First-principles data

* rhombohedral Cr3VO6 in R3, rhombohedral, ion: H, by: interstitial, directions: 3: a search for hops corrected in HSE06 (with a learned potential, which alone relaxed some or all structures) HSE06 hydrogen interstitial migration energy for three-dimensional diffusion 0.762 eV